DFT results

tetragonal Cu3AgPd2 (space group P4/mmm) by r²SCAN+SOC -> V/N 13.6 Å^3/atom
rock-salt zinc oxide (space group Fm-3m), -0.5% uniaxial strain parallel to [111] by PET-OMat-S (machine-learned potential) -> strain energy per atom 0.174 meV atom⁻¹, uniaxial normal stress (compression negative) -1.048 GPa